Computed values

Compound	Space group	Theory	Hole mass (harmonic mean over directions) [m_e]	Shear modulus (Hill average) [GPa]	Young's modulus (Hill average) [GPa]	Poisson's ratio (Hill average)	Vickers hardness (empirical estimate) [GPa]
orthorhombic ordered In₀.₂Ga₀.₂Al₀.₆P	Imm2	GGA-PBEsol	0.290	43.38	110.7	0.276	6.551